First-principles data

MoSTe, sheet, +3% biaxial strain in its plane by Stillinger-Weber (force field) -> lowest zone-centre optic mode frequency (negative when imaginary) 156.9 cm-1
rock-salt HfN [Fm-3m], -3% uniaxial strain along [001] by SevenNet-0 (machine-learned potential) -> lowest zone-centre optic mode frequency (negative when imaginary) 328.4 cm-1
molybdenum phosphide [P-6m2, No. 187], -2% equibiaxial strain in (10-10) by PET-OMAD-S (machine-learned potential) -> lowest zone-centre optic mode frequency (negative when imaginary) 413.5 cm-1
TaHfCo4Ge4 [Cmmm, No. 65] by MACE-MPA-0 (machine-learned potential) -> lowest zone-centre optic mode frequency (negative when imaginary) -45.05 cm-1
Cd2ZnTe3 [I-4m2], -1% uniaxial strain along [001] by DFT-PBEsol -> lowest zone-centre optic mode frequency (negative when imaginary) 29.47 cm-1
hafnium monosilicide [Cmmm, No. 65] by DFT (LDA) -> lowest zone-centre optic mode frequency (negative when imaginary) 92.94 cm-1
Ni8PtFe3 [Pmmm, No. 47] by PET-OMat-S (machine-learned potential) -> lowest zone-centre optic mode frequency (negative when imaginary) 93.73 cm-1
Pb2FeHgO4 [P4/mmm] by PET-OMat-S (machine-learned potential) -> lowest zone-centre optic mode frequency (negative when imaginary) -105.8 cm-1
Cd2SSe [P4/mmm] by SevenNet-0 (machine-learned potential) -> lowest zone-centre optic mode frequency (negative when imaginary) 29.51 cm-1
NiFI, ultrathin sheet by DFT-PBEsol -> lowest zone-centre optic mode frequency (negative when imaginary) 114.3 cm-1
TaSiC2 [P63mc, No. 186] by DFT-PBEsol -> lowest zone-centre optic mode frequency (negative when imaginary) 64.15 cm-1
MgSiNi3 [Pm-3m, No. 221] by DFT-PBE -> lowest zone-centre optic mode frequency (negative when imaginary) -150.0 cm-1
SrAl2PbO6 [I-42m] by MACE-MPA-0+D3(BJ) (machine-learned potential) -> lowest zone-centre optic mode frequency (negative when imaginary) -133.8 cm-1
TaMoGeSi3 [Amm2] by PET-OMat-S (machine-learned potential) -> lowest zone-centre optic mode frequency (negative when imaginary) 136.7 cm-1
HfCrO5 [Pm] by MACE-MPA-0 (machine-learned potential) (remark: doubtful: it relaxed to a cell whose proportions differ from the given one's by over 8%) -> lowest zone-centre optic mode frequency (negative when imaginary) -322.8 cm-1
FeBi2RuO6 [C2/m, No. 12] by PET-OMat-S (machine-learned potential) -> lowest zone-centre optic mode frequency (negative when imaginary) -242.8 cm-1